Computed values

silicon carbide (F-43m), C vacancy at the C-core 90° Shockley partial, Burgers vector 1/6⟨112⟩, line along ⟨110⟩, glide plane (111), core structure: glide set, with the double-period reconstruction, one defect per 12.3 Å of line by r²SCAN (remark: this method missed its lab check in Si) → binding energy to the dislocation (positive = attractive) for a mid-gap Fermi level, charge state 0 at the core and +2 in the bulk 2.57 eV, binding energy to the dislocation in charge state +2 (positive = attractive) 1.24 eV, binding energy to the dislocation in charge state +1 (positive = attractive) 2.58 eV, binding energy to the dislocation in charge state 0 (positive = attractive) 3.68 eV
GaAs (F-43m), C on Ga's site at the Ga core of the Frank partial of vacancy type, Burgers vector 1/3⟨111⟩, line along ⟨110⟩, fault plane (111), lowest core structure found, one defect per 16.0 Å of line by r²SCAN (remark: this method missed its lab check in Si; includes the potential of a charged line, which depends on the cell) → binding energy to the dislocation (positive = attractive) for a mid-gap Fermi level, charge state -1 at the core and +1 in the bulk 1.83 eV, binding energy to the dislocation in charge state +1 (positive = attractive) 1.40 eV, binding energy to the dislocation in charge state -1 (positive = attractive) 2.72 eV
silicon (Fd-3m), beryllium on the silicon site at the undissociated screw dislocation, Burgers vector 1/2⟨110⟩, line along ⟨110⟩, core structure: glide set, reconstructed with a double period, one defect per 15.4 Å of line by r²SCAN (remark: this method missed its lab check) → segregation energy to the dislocation with E_F at VBM + 0.21 eV, sign chosen so that positive means attraction 0.66 eV, segregation energy to the dislocation with E_F at VBM + 0.57 eV, sign chosen so that positive means attraction 0.31 eV
indium phosphide (F-43m), substitutional Ge on the In site at the P-core undissociated 60° dislocation, Burgers vector 1/2⟨110⟩, line along ⟨110⟩, glide plane (111), core structure: glide set, with a 5/7 ring and a single period, one defect per 16.7 Å of line by r²SCAN (remark: this method missed its lab check in Si; includes the potential of a charged line, which depends on the cell) → binding energy to the dislocation in charge state +1 (positive = attractive) 0.71 eV